Re_Ni substitutional defect in amorphous Ni60Nb40 (averaged over sites) was studied in PBEsol on r²SCAN geometries (remark: the same calculation in r2SCAN missed its lab check; a learned potential made the glass; only 2 sites gave a value; sites were chosen for an easy hop of the host's atom), where its vacancy-mechanism activation energy referenced to Ni self-diffusion, ΔEm − Eb with Eb positive for attraction equals -0.14 eV.